First-principles data

| formula | symmetry | system | functional | remark | surface energy σ [J/m^2] |
|---|---|---|---|---|---|
| FeCo4Ni4 | I4/mmm | (001) surface, 6.9 Å film | HSE06 | doubtful: it includes the strain energy of another functional's geometry | 1.6 |
| BiHfO6Sr2 | P2_1/c | (010) surface plane, slab thickness = 8.9 Å | r2SCAN+rVV10 | - | 1.0 |